Simulation summary

rMGGAC predicts that BaBi2O4 in R-3m has a hole mass (harmonic mean over directions) of 1.253 m_e.
r2SCAN+D3(BJ) gives SiBiSe3 in P-31m, no. 162 a hole mass (harmonic mean over directions) of 0.559 m_e.